DFT results

Ti segregated to the coincidence interface between Mo(001) and TiN(001), one impurity atom per 0.79 nm², near-coincidence match of 8:9 surface cells, in-plane rotation 45°, misfit accommodated by straining TiN -0.7% and -0.7% by DFT (PBEsol) (remark: not checked against measurements; an idealized interface, with no sites tried inside the TiN) => solute binding energy at the most stable site relative to a substitutional site in bulk Mo, negative if bound -0.22 eV
Cl impurity at the bcc-Mo Σ13(510)[001] STGB, A = 0.76 nm² per solute by r2SCAN meta-GGA (remark: this method missed its lab check) => solute binding energy at the most stable site relative to a substitutional site in bulk Mo, negative if bound -2.56 eV
Re segregant at the Ta-terminated Mo(110)/WC-type TaN(0001) coincidence interface, one impurity atom per 1.05 nm², near-coincidence match of 15:14 surface cells, in-plane rotation 0.4°, misfit accommodated by straining TaN 1.4% and -0.7% by r2SCAN meta-GGA (remark: not checked against measurements; an idealized interface, with no sites tried inside the TaN) => solute binding energy at the most stable site relative to a substitutional site in bulk Mo, negative if bound -0.28 eV
P at the Mo(110)/α-Al₂O₃(0001) coincidence interface with Al-terminated α-Al₂O₃, one impurity atom per 0.77 nm², near-coincidence match of 11:4 surface cells, in-plane rotation 7.1°, misfit accommodated by straining Al₂O₃ 2.4% and -3.9% by DFT (PBEsol) (remark: not checked against measurements; an idealized interface, with no sites tried inside the Al2O3; the cell's two interfaces act on each other across the thin layer) => solute binding energy at the most stable site relative to a substitutional site in bulk Mo, negative if bound -1.36 eV
Nb at the coincidence interface of Mo(110) with Si-terminated 3C-SiC(111), substituting on the most open Mo site, one solute atom per 0.84 nm², matched at 6:5 surface cells, rotated by 19.5°, SiC strained by 2.3% and 0.2% by r2SCAN meta-GGA (remark: not checked against measurements; an idealized interface, with no sites tried inside the SiC) => ΔE_seg (bulk Mo substitutional reference, negative = exothermic segregation) -0.23 eV
manganese at the Mo(110)//bcc Ta(110) coincidence interphase boundary, substituting on the most compressed Mo site, one solute atom per 0.63 nm², matched at 9:8 surface cells, rotated by 19.5°, Ta strained by 1.1% and 1.1% by r2SCAN meta-GGA (remark: not checked against measurements; an idealized interface, with no sites tried inside the Ta; an atom of the conductor has entered the other material) => ΔE_seg (bulk Mo substitutional reference, negative = exothermic segregation) 0.20 eV
Cu at the coincidence interface of Mo(110) with β-Si3N4(0001), one solute atom per 1.05 nm², matched at 15:2 surface cells, rotated by 19.5°, Si3N4 strained by 3.6% and 1.5% by RPBE (remark: not checked against measurements; an idealized interface, with no sites tried inside the Si3N4) => solute binding energy at the most stable site relative to a substitutional site in bulk Mo, negative if bound -1.13 eV
Al at the coincidence boundary between Mo (110) and hexagonal wurtzite AlN (0001̄) terminated by N, most open Mo site, solute density 1/0.84 nm⁻², coincidence cell 6:5, twist 19.5°, ε(AlN) = 1.4%, -0.6% by r2SCAN meta-GGA (remark: not checked against measurements; an idealized interface, with no sites tried inside the AlN) => ΔE_seg (bulk Mo substitutional reference, negative = exothermic segregation) 0.04 eV